Computed values

We ran PBEsol on HSE06 geometries on Ru on Zr's site in monoclinic ZrO2 [P21/c] (charge +2, spin 1, about C1 symmetry) (remark: the ground state is unsure) and found that its total spin population on the O atoms is 0.80 electrons, its total spin population on the Ru atoms is 1.17 electrons and its total spin population on the Zr atoms is 0.03 electrons. When Tc substituting for Sn in rutile SnO$_2$ [P4$_2$/mnm, #136] (charge +1, spin 1, about C2h symmetry) is calculated with DD-PBE0 on HSE06 geometries, the total spin population on the O atoms is 0.33 electrons, the total spin population on the Sn atoms is 0.06 electrons and the total spin population on the Tc atoms is 1.61 electrons. We ran r2SCAN on HSE06 geometries on a complex of Sn substituting for Si and S substituting for O in quartz (SiO$_2$) [P3$_2$21, #154] (charge +1, spin 1/2, about C1 symmetry) and found that its total spin population on the O atoms is 0.21 electrons, its total spin population on the S atoms is 0.80 electrons, its total spin population on the Si atoms is -0.01 electrons and its total spin population on the Sn atoms is -0.01 electrons.